Computed values

Ge<sub>3</sub>N<sub>4</sub> (trigermanium tetranitride) in Cmcm, (001)-oriented surface by DFT-r2SCAN → specific surface energy 0.06 J m-2
W<sub>2</sub>MoN<sub>5</sub> (tungsten molybdenum nitride) in Cm by DFT-r2SCAN → E<sub>f</sub> -0.50 eV/atom